First-principles data

SevenNet-l3i5+D3(BJ) (machine-learned potential) run on Ca2HfSnO6 (space group P21/c) finished: formation enthalpy = -2.9 eV atom⁻¹
HSE06@PBE run on Sb2STe2 (space group R3m), sheet, 1 layer (remark: doubtful) finished: CBM depth below vacuum = 4.6 eV
PBE run on PtInAl (space group F-43m), (110) surface, 6.6 Å film finished: surface energy γ = 0.9 J m-2
r2SCAN run on orthorhombic Ta5NbC3N3 (space group Amm2, no. 38) finished: volume = 12 Å³ per atom